Simulation summary

When the band of the Si-O stretch of OH bonded to Si (mixed with the motion of the slab's own bonds; the lower in wavenumber of 2 such; one mode per cell) at the reacting site after the step O-H* + O-HfI3* → (O)2HfI2* + HI (earlier: HfI4 binds at O-H and loses I as HI) on OH-terminated amorphous SiO2 (4.1 OH nm⁻²) (cell covering 1.5 square nanometres) is calculated with rev-vdW-DF2 (remark: such values missed their lab check in r2SCAN+rVV10; one small patch, and a learned potential made the glass; the product may have lower forms), the harmonic normal-mode frequency is 923 cm-1.